Computed values

[TASK] oxygen interstitial close to the amorphous Al₂O₃/amorphous InGaZnO₄ interface, 0.9 Å from interface 2 in a-Al₂O₃, bonded to 2 O for q = +2 and to 3 Al for q = -2 (remark: one site in one model; one charge is only metastable; the glass itself may hold the carrier; its depth differs with its charge; the same calculation in HSE06 missed its lab check): trap energy ET − EV for the +2/+1 transition, with respect to the a-InGaZnO₄ valence band = -0.92 eV
[HISS] Fe on Ga's site near the interface of amorphous SiO2 on amorphous InGaZnO4, 2.6 Å into the amorphous InGaZnO4 from interface 1 (remark: one site in one model; the glass itself may hold the carrier): trap energy ET − EV for the +2/+1 transition, with respect to the a-InGaZnO₄ valence band = 0.36 eV, trap energy ET − EV for the +1/0 transition, with respect to the a-InGaZnO₄ valence band = 0.82 eV